First-principles data

formula, space group, method, remark, formation energy [eV per atom]
SbNbO4, I41/a, r²SCAN, -, -2.1
YVN2, R-3m, HSE, -, -1.3
tetragonal YHfCu, P4/nmm, r²SCAN, -, -0.1
trigonal Pt₃Hg₂, P3̄m1, AM05, doubtful: it includes the strain energy of another functional's geometry, 0.1
hexagonal CsCdP, P6₃/mmc, PBEsol+D3(BJ), -, -0.3
SrBiSe3, C2/m, PET-OMat-S (machine-learned potential), -, -0.9
trigonal LaZrPd₂Sb₂, P3̄m1, AM05, -, -1.0
monoclinic Cu₂ZnSnSe₃S, Cm, BEEF-vdW, -, -0.4
orthorhombic Si₂GeP₄, Imma, HSE, -, 0.1
orthorhombic RbMgAuTe₂, Cmme, rSCAN, doubtful: it includes the strain energy of another functional's geometry, -0.9
BaSr3H4P4, Imm2, MS-PBEl, -, -0.7
trigonal HfSnS₃Te, P3m1, r2SCAN+rVV10, -, -1.1